We ran ωB97X-D3(BJ) on the reactant complex of the gas-phase oxidative addition Rh(EtCp)(CO) + PH3 → RhH(EtCp)(PH2)(CO) (total electron spin 0) and found that its scissile P–H bond distance is 1.41 Å, its Mayer bond order of the P–H bond broken in the reaction is 0.93, its Rh-P internuclear distance for the bond formed in going from reactants to products is 2.21 Å, its bond order (Mayer) of the Rh–P bond formed on going from reactants to products is 0.92, its Rh-H internuclear distance for the bond formed in going from reactants to products is 3.16 Å and its bond order (Mayer) of the Rh–H bond formed on going from reactants to products is 0.00.